compound, space group, functional, result
BaHfSe₃, "Pnma, orthorhombic", r2SCAN+rVV10, net magnetization 0.00 μ_B/atom
ordered K₀.₅Na₀.₅Br, "R3̄m, rhombohedral", DFT-PBE, density 2.85 g/cm³; decomposition energy (negative if stable) 14 meV per atom; cohesive energy Ec 2.84 eV per atom
CoMgSe₂, "P4̄m2, tetragonal", DFT (r2SCAN), calculated Eg (direct) 1.39 eV
MoRu₂Zn, "Fm3̄m, cubic", DFT (r2SCAN), net magnetization 0.00 μ_B/atom
RbSc2Cl6, Fd-3m, DFT (r2SCAN), net magnetization 0.11 μ_B/atom
CdSi₂Zr₄, "Cmmm, orthorhombic", DFT (r2SCAN), net magnetization 0.00 μ_B/atom
AgCdF₅, "C2/c, monoclinic", DFT (r2SCAN), V/N 15.3 A^3/atom
Ba₄FI₄N, "Pban, orthorhombic", r2SCAN+rVV10, net magnetization 0.00 μ_B/atom
YbCuGe, P63/mmc, DFT-PBEsol, f → unoccupied band transition energy within Hubbard-I 6.0 eV
Na2VP2, P-4m2, DFT (r2SCAN), net magnetization 0.20 μ_B/atom
Rb2PoCl6, P42/m, DFT (r2SCAN), calculated Eg (direct) 4.13 eV
Mn₂O₆PbTh, "Pmc2₁, orthorhombic", PBE+U, maximum local moment m_max 3.56 μB; magnetization 0.73 T; absolute spin polarisation at the Fermi level 100 %; energy change from FM to the most stable non-FM ordering 32 meV per magnetic atom